Calculated properties

PBEsol on HSE06 geometries predicts that a defect pair of a substitutional C impurity at the O site and a substitutional Ta impurity at the Zr site in m-zirconia (charge 0, spin 1/2, on the O site with 4 Zr at a mean 2.21 Å, about C1 symmetry, nucleus: Zr with 6 O at 2.04 to 2.31 Å and 1 C at 2.25 Å, 2.25 Å from the atom with the most spin) (remark: not checked against measurements; this charge is never the stable one) has a quadrupole coupling eQVzz/h of ⁹¹Zr of -24.9 MHz.
PBEsol on HSE06 geometries gives an oxygen–silicon divacancy in zirconium silicate (ZrSiO4) (I41/amd) (charge -3, spin 1/2, about Cs symmetry, nucleus: Zr with 7 O at 2.14 to 2.30 Å, with the most spin) (remark: not checked against measurements) a quadrupole coupling eQVzz/h of ⁹¹Zr of -22.8 MHz.